Simulation summary

According to PBEsol, TiSiC2 (P3m1) (remark: doubtful) has an electron effective mass m* of 0.25 m0.
At the PET-OMAD-S (machine-learned potential) level, Nb4CN (P21/m) (remark: without LO-TO splitting) shows a highest phonon wavenumber at q = 0 (without LO–TO splitting) of 658 1/cm.
When SnO2 (P42/mnm) is measured, the ionisation energy is 7.9 eV (valence band maximum relative to vacuum). At the LDA level, the SnO2(0001) surface (P3121) (8.3 Å film) shows a valence band maximum below the vacuum level of 7.69 eV.
At the PBE+D3(BJ) level, a sheet of Bi2Sb2TeSe5 shows an electron affinity of 4.82 eV.
According to PBE, P_Ga^{0} in GaP (32-atom cell, P-rich) (remark: doubtful: the cell isn't fully relaxed) has an energy of formation of 1.80 eV.
According to BLYP, the TaVC2(11-20) surface (R-3m) (9.2 Å film) has a DOS within ~0.2 eV of E_F of 0.464 states/eV per atom.
At the r2SCAN level, the YNiAl(10-10) surface (P-62m) (12.1 Å film) (remark: doubtful: it includes the strain energy of another functional's geometry) shows a specific surface energy of 1.59 J m-2.
At the PBE level, InAlP2 (P3m1) (remark: doubtful: it includes the strain energy of another functional's geometry) shows a formation enthalpy of -0.39 eV atom⁻¹.
At the PET-OMat-S (machine-learned potential) level, the (110) surface of CuScSe2 (I-42d) (8.0 Å film) shows a specific surface energy of 0.24 J m-2.
At the WC level, fluorite-type Al2Cu shows a DOS within ~0.4 eV of E_F of 0.283 states/eV per atom.
According to r2SCAN, Pb_Al (site 2 of 4) in InAl2N3 (P3m1) (25% Pb) has an a-axis length of 3.319 Å, a lattice constant c of 17.06 Å, a ⟨d⟩ from the doped site to its 4 NNs of 2.362 Å and a relative variation of the volume per atom of 12.51 %.
At the r2SCAN+D3(BJ)-ATM level, MgZn3SnSiO8 (R3m) (remark: doubtful) shows a hole effective mass (harmonic mean over directions) of 1.366 m0.
According to PBEsol, ZrNb2N3 (Amm2) has a DOS within ~0.4 eV of E_F of 0.383 states/eV per atom.
At the r2SCAN+D4 level, the ordered Mg0.2Zn0.8S(100) surface (Imm2) (5.7 Å film) shows a valence band maximum below the vacuum level of 6.27 eV.
According to rev-vdW-DF2, a sheet of In3GaSe3S (Cm) (1 layer) has an electron effective mass m* of 0.20 m0.
According to PBEsol, the (11-20) surface of Cd3S2Se (P-3m1) (7.7 Å film) has an electron affinity of 4.95 eV.
According to PBE, the ordered Sn0.5Si0.5(100) surface (Pmma) (4.2 Å film, hydrogen-capped) has an electron affinity of 3.23 eV.
According to r2SCAN+D4, V_Li^{0} in LiOH (P4/nmm) (48-atom cell) has a calculated widest band gap in the vicinity of the Fermi level of 4.908 eV and a calculated energy gap between occupied and unoccupied states of 0.000 eV.
At the PBE level, the Al3PAsSb(010) surface (Imm2) (4.1 Å film) shows an electron affinity of 3.65 eV.
At the GFN1-xTB (tight binding) level, AlIn2Ga3N6 (C2/m) shows a mean atomic volume of 11.9 Å^3/atom.
According to PET-OMAD-S (machine-learned potential), NaLiCu2Se2 (P4mm) has a formation enthalpy of -0.61 eV atom⁻¹.
At the r2SCAN level, the ordered NbAs0.75P0.25(010) surface (Cm) (8.5 Å film) shows a specific surface energy of 2.52 J m-2.
According to vdW-DF-C09, V_C^{0} (site 5 of 6) in SnSi5C6 (Cm) (24-atom cell) (remark: doubtful) has a total spin magnetic moment of the cell of 0.128 Bohr magnetons and a largest atomic spin magnetic moment of 0.048 Bohr magnetons.
At the LDA level, Sn substituting for Ga in AlGa3P4 (P-43m) (1 in 12) shows a substitutional energy of 1.75 eV.